Co (space group P6_3/mmc), relaxed [2-1-10] tensile loading at a fixed hydrostatic pressure of 4 GPa, with the pressurized crystal as the stress and strain reference
functional: PBEsol
relative change in volume ΔV/V0 under 10% tensile strain: 2.8 %

AlN (space group P6_3mc), WZ, (10-10)[-12-10] shear loading, other σij = 0
functional: r²SCAN
volume strain εV under 21% applied shear strain: -2.0 %
volume strain εV under 22.8% applied shear strain: -2.5 %
volume strain εV under 24.5% applied shear strain: -3.1 %
volume strain εV under 26.2% applied shear strain: -3.7 %
volume strain εV under 28% applied shear strain: -4.5 %

SrTiO3 (space group Pm-3m), cubic perovskite structure, in tension along [110], other stresses relaxed
functional: r²SCAN
remark: in r2SCAN the structure is unstable, or nearly so, even before it's strained; run without spin, though a magnetic state lies lower at the highest stress
relative change in volume ΔV/V0 under 45% tensile strain: 36.6 %
relative change in volume ΔV/V0 under 47.5% tensile strain: 38.6 %
relative change in volume ΔV/V0 under 50% tensile strain: 40.5 %

Rh (space group Fm-3m), relaxed [100] tensile loading at a fixed hydrostatic pressure of 4 GPa, with the pressurized crystal as the stress and strain reference
functional: r²SCAN
remark: run without spin, though a magnetic state lies lower at the highest stress
relative change in volume ΔV/V0 under 1% tensile strain: 0.4 %
relative change in volume ΔV/V0 under 2.5% tensile strain: 1.0 %
relative change in volume ΔV/V0 under 5% tensile strain: 2.1 %
relative change in volume ΔV/V0 under 7.5% tensile strain: 3.3 %
relative change in volume ΔV/V0 under 10% tensile strain: 4.5 %

LiNbO3 (space group R3c), LiNbO3-type structure, in tension along [10-11], other stresses relaxed
functional: r²SCAN
relative change in volume ΔV/V0 under 1% tensile strain: 0.4 %
relative change in volume ΔV/V0 under 2.5% tensile strain: 1.3 %
relative change in volume ΔV/V0 under 5% tensile strain: 2.8 %
relative change in volume ΔV/V0 under 7.5% tensile strain: 4.6 %
relative change in volume ΔV/V0 under 8.1% tensile strain: 5.2 %
relative change in volume ΔV/V0 under 8.8% tensile strain: 5.8 %

C (space group Fd-3m), ordered alloy formed by replacing 1 out of every 16 C atoms with Sn, C15Sn (F-43m), uncharged cell, stretched in the [111] direction with all other strains free to relax
functional: r²SCAN
relative change in volume ΔV/V0 under 6.2% tensile strain: 3.0 %
relative change in volume ΔV/V0 under 7.5% tensile strain: 3.4 %

CaF2 (space group Fm-3m), CaF2-type, under uniaxial tensile stress along [100]
functional: r²SCAN
relative change in volume ΔV/V0 under 1% tensile strain: 0.6 %
relative change in volume ΔV/V0 under 2.5% tensile strain: 1.4 %
relative change in volume ΔV/V0 under 5% tensile strain: 2.9 %
relative change in volume ΔV/V0 under 7.5% tensile strain: 4.4 %
relative change in volume ΔV/V0 under 10% tensile strain: 6.1 %

TiN (space group Fm-3m), uniaxial strain εzz, z ⊥ (111), εxx = εyy = εxy = 0
functional: r²SCAN
remark: past the first instability in r2SCAN
relative change in volume ΔV/V0 under 51% tensile strain: 51.0 %

HfO2 (space group P2_1/c), monoclinic baddeleyite phase, a < b < c, β = 100°, sheared on the (011) plane in the [-100] direction, other stresses relaxed to zero
functional: r²SCAN
volume strain εV under 1.4% applied shear strain: 0.2 %
volume strain εV under 3.5% applied shear strain: 0.4 %
volume strain εV under 7% applied shear strain: 0.7 %
volume strain εV under 10.5% applied shear strain: 0.9 %
volume strain εV under 14% applied shear strain: 1.2 %
volume strain εV under 15.8% applied shear strain: 1.3 %

GaN (space group P6_3mc), WZ, (10-11)[-12-10] shear loading, other σij = 0
functional: r²SCAN
volume strain εV under 1.4% applied shear strain: 0.0 %
volume strain εV under 3.5% applied shear strain: 0.0 %
volume strain εV under 7% applied shear strain: -0.1 %
volume strain εV under 10.5% applied shear strain: -0.3 %
volume strain εV under 14% applied shear strain: -0.5 %
volume strain εV under 17.5% applied shear strain: -0.8 %

Cu (space group Fm-3m), sheared along [11-2] on (111), cell otherwise free to relax
functional: r²SCAN
volume strain εV under 1.4% applied shear strain: 0.0 %
volume strain εV under 3.5% applied shear strain: 0.0 %
volume strain εV under 7% applied shear strain: 0.1 %
volume strain εV under 10.5% applied shear strain: 0.2 %
volume strain εV under 12.2% applied shear strain: 0.2 %
volume strain εV under 14% applied shear strain: 0.3 %

SiO2 (space group P3_121), α-quartz phase, strained along the (0001) normal, zero transverse strain
functional: r²SCAN
relative change in volume ΔV/V0 under 15% tensile strain: 15.0 %
relative change in volume ΔV/V0 under 18% tensile strain: 18.0 %
relative change in volume ΔV/V0 under 21% tensile strain: 21.0 %
relative change in volume ΔV/V0 under 24% tensile strain: 24.0 %
relative change in volume ΔV/V0 under 27% tensile strain: 27.0 %
relative change in volume ΔV/V0 under 30% tensile strain: 30.0 %

Ir (space group Fm-3m), tensile axis ∥ [210], all other σij = 0
functional: r²SCAN
remark: past the first instability in r2SCAN
relative change in volume ΔV/V0 under 8.8% tensile strain: 4.2 %
relative change in volume ΔV/V0 under 10% tensile strain: 4.6 %
relative change in volume ΔV/V0 under 11.2% tensile strain: 4.9 %
relative change in volume ΔV/V0 under 12.5% tensile strain: 5.1 %

WSi2 (space group I4/mmm), C11b-type, [110] compression, transverse and shear stresses relaxed
functional: r²SCAN
change in volume when compressed to 0.8% strain: -0.6 %
change in volume when compressed to 2% strain: -1.5 %
change in volume when compressed to 4% strain: -2.9 %
change in volume when compressed to 6% strain: -4.2 %
change in volume when compressed to 8% strain: -5.4 %
change in volume when compressed to 10% strain: -6.5 %

Si (space group Fd-3m), ordered alloy formed by replacing 1 out of every 16 Si atoms with C, neutral Si15C supercell, space group F-43m, (111)[11-2] shear, all other stress components relaxed
functional: r²SCAN
volume strain εV under 1.4% applied shear strain: 0.0 %
volume strain εV under 3.5% applied shear strain: 0.0 %
volume strain εV under 7% applied shear strain: -0.1 %
volume strain εV under 10.5% applied shear strain: -0.4 %
volume strain εV under 14% applied shear strain: -0.7 %
volume strain εV under 17.5% applied shear strain: -1.2 %

TaN (space group P-6m2), WC-type, [0001] tension under a constant hydrostatic pressure of 8 GPa, other stress components relaxed, stress and strain relative to the hydrostatic state
functional: r²SCAN
remark: past the first instability in r2SCAN
relative change in volume ΔV/V0 under 17.5% tensile strain: 12.9 %
relative change in volume ΔV/V0 under 20% tensile strain: 15.0 %
relative change in volume ΔV/V0 under 22.5% tensile strain: 17.2 %
relative change in volume ΔV/V0 under 25% tensile strain: 19.5 %
relative change in volume ΔV/V0 under 27.5% tensile strain: 21.8 %
relative change in volume ΔV/V0 under 30% tensile strain: 24.1 %

Pt (space group Fm-3m), in shear on (111) along [1-10], other stresses relaxed
functional: r²SCAN
remark: a lower, probably false magnetic state was set aside
volume strain εV under 1.4% applied shear strain: 0.0 %
volume strain εV under 2.4% applied shear strain: 0.0 %
volume strain εV under 3% applied shear strain: 0.0 %
volume strain εV under 3.5% applied shear strain: 0.1 %
volume strain εV under 4.4% applied shear strain: 0.1 %
volume strain εV under 5.2% applied shear strain: 0.1 %

GaAs (space group F-43m), ordered alloy with P on 1 of 8 As sites, neutral Ga8As7P cell of symmetry F-43m, in tension along [111], other stresses relaxed
functional: r²SCAN
relative change in volume ΔV/V0 under 1% tensile strain: 0.7 %
relative change in volume ΔV/V0 under 2.5% tensile strain: 1.7 %
relative change in volume ΔV/V0 under 5% tensile strain: 3.4 %
relative change in volume ΔV/V0 under 7.5% tensile strain: 5.3 %
relative change in volume ΔV/V0 under 10% tensile strain: 7.4 %
relative change in volume ΔV/V0 under 12.5% tensile strain: 9.6 %

Ta (space group Im-3m), relaxed [111] tensile loading at a fixed hydrostatic pressure of 8 GPa, with the pressurized crystal as the stress and strain reference
functional: r²SCAN
remark: past the first instability in r2SCAN
relative change in volume ΔV/V0 under 37.5% tensile strain: 13.8 %
relative change in volume ΔV/V0 under 40% tensile strain: 14.4 %

Si3N4 (space group P6_3/m), β-Si3N4 structure, uniaxial compression along [2-1-10], all other stress components relaxed
functional: r²SCAN
remark: the structure may change to another form before the highest stress
change in volume when compressed to 16% strain: -7.9 %
change in volume when compressed to 16.2% strain: -8.2 %
change in volume when compressed to 16.5% strain: -8.2 %
change in volume when compressed to 17% strain: -8.4 %
change in volume when compressed to 17.5% strain: -8.5 %
change in volume when compressed to 18% strain: -8.8 %

InP (space group F-43m), sheared along [1-10] on (110), cell otherwise free to relax
functional: r²SCAN
volume strain εV under 42% applied shear strain: -6.8 %
volume strain εV under 45.5% applied shear strain: -8.1 %
volume strain εV under 49% applied shear strain: -9.5 %
volume strain εV under 52.5% applied shear strain: -10.8 %
volume strain εV under 56% applied shear strain: -12.1 %

CoSi2 (space group Fm-3m), fluorite structure, under hydrostatic tensile loading
functional: r²SCAN
volumetric strain at 0.8% mean normal strain: 2.4 %
volumetric strain at 2% mean normal strain: 6.1 %
volumetric strain at 4% mean normal strain: 12.5 %
volumetric strain at 6% mean normal strain: 19.1 %
volumetric strain at 8% mean normal strain: 26.0 %
volumetric strain at 10% mean normal strain: 33.1 %

MoSi2 (space group I4/mmm), C11b-type structure, fully relaxed shear deformation in the (001)[100] system
functional: r²SCAN
volume strain εV under 1.4% applied shear strain: 0.0 %
volume strain εV under 3.5% applied shear strain: 0.1 %
volume strain εV under 7% applied shear strain: 0.3 %
volume strain εV under 10.5% applied shear strain: 0.8 %
volume strain εV under 14% applied shear strain: 1.4 %
volume strain εV under 17.5% applied shear strain: 2.2 %

Ge (space group Fd-3m), ordered alloy formed by replacing 1 out of every 16 Ge atoms with B, Ge15B (F-43m), uncharged cell, stretched in the [111] direction with all other strains free to relax
functional: r²SCAN
relative change in volume ΔV/V0 under 1% tensile strain: 0.7 %
relative change in volume ΔV/V0 under 2.5% tensile strain: 1.7 %
relative change in volume ΔV/V0 under 5% tensile strain: 3.3 %
relative change in volume ΔV/V0 under 7.5% tensile strain: 5.3 %
relative change in volume ΔV/V0 under 10% tensile strain: 7.2 %
relative change in volume ΔV/V0 under 12.5% tensile strain: 9.1 %

Ru (space group P6_3/mmc), tensile axis ∥ [10-10], all other σij = 0
functional: r²SCAN
relative change in volume ΔV/V0 under 1% tensile strain: 0.5 %
relative change in volume ΔV/V0 under 2.5% tensile strain: 1.4 %
relative change in volume ΔV/V0 under 5% tensile strain: 2.8 %
relative change in volume ΔV/V0 under 7.5% tensile strain: 4.2 %
relative change in volume ΔV/V0 under 10% tensile strain: 5.6 %
relative change in volume ΔV/V0 under 12.5% tensile strain: 7.0 %

Mo (space group Im-3m), relaxed [111] tensile loading at a fixed hydrostatic pressure of 4 GPa, with the pressurized crystal as the stress and strain reference
functional: r²SCAN
relative change in volume ΔV/V0 under 15% tensile strain: 5.3 %
relative change in volume ΔV/V0 under 17.5% tensile strain: 6.3 %
relative change in volume ΔV/V0 under 20% tensile strain: 7.2 %
relative change in volume ΔV/V0 under 22.5% tensile strain: 8.2 %
relative change in volume ΔV/V0 under 25% tensile strain: 8.9 %
relative change in volume ΔV/V0 under 27.5% tensile strain: 9.4 %

AuAl2 (space group Fm-3m), C1 fluorite lattice, fully relaxed shear along [100] on the (001) plane
functional: r²SCAN
volume strain εV under 1.4% applied shear strain: 0.0 %
volume strain εV under 3.5% applied shear strain: 0.0 %
volume strain εV under 7% applied shear strain: -0.1 %
volume strain εV under 10.5% applied shear strain: -0.4 %
volume strain εV under 14% applied shear strain: -0.7 %

InAs (space group F-43m), tensile axis ∥ [111], all other σij = 0
functional: r²SCAN
relative change in volume ΔV/V0 under 15% tensile strain: 10.4 %
relative change in volume ΔV/V0 under 16.4% tensile strain: 11.8 %
relative change in volume ΔV/V0 under 17.5% tensile strain: 12.8 %
relative change in volume ΔV/V0 under 18.8% tensile strain: 14.2 %
relative change in volume ΔV/V0 under 20% tensile strain: 15.6 %

Al2O3 (space group R-3c), corundum prototype, [2-1-10] tensile test, uniaxial stress state
functional: r²SCAN
relative change in volume ΔV/V0 under 1% tensile strain: 0.5 %
relative change in volume ΔV/V0 under 2.5% tensile strain: 1.4 %
relative change in volume ΔV/V0 under 5% tensile strain: 3.0 %
relative change in volume ΔV/V0 under 7.5% tensile strain: 4.6 %
relative change in volume ΔV/V0 under 10% tensile strain: 6.3 %
relative change in volume ΔV/V0 under 12.5% tensile strain: 8.0 %

SiC (space group P6_3mc), 4H, (10-10)[0001] shear, all other stress components relaxed
functional: r²SCAN
volume strain εV under 1.4% applied shear strain: 0.0 %
volume strain εV under 3.5% applied shear strain: 0.0 %
volume strain εV under 7% applied shear strain: 0.0 %
volume strain εV under 10.5% applied shear strain: -0.1 %
volume strain εV under 14% applied shear strain: -0.1 %
volume strain εV under 17.5% applied shear strain: -0.2 %

NiAl (space group Pm-3m), in compression along [111], other stresses relaxed
functional: r²SCAN
remark: past the first instability in r2SCAN
change in volume when compressed to 12% strain: -7.6 %
change in volume when compressed to 14% strain: -9.0 %
change in volume when compressed to 16% strain: -10.4 %
change in volume when compressed to 18% strain: -11.6 %
change in volume when compressed to 20% strain: -12.9 %
change in volume when compressed to 22% strain: -14.2 %

W (space group Im-3m), (110) biaxial tension, equal in-plane strains, zero out-of-plane normal stress
functional: r²SCAN
remark: past the first instability in r2SCAN
volume strain εV at 10% in-plane biaxial strain: 10.2 %
volume strain εV at 12% in-plane biaxial strain: 11.3 %
volume strain εV at 14% in-plane biaxial strain: 11.7 %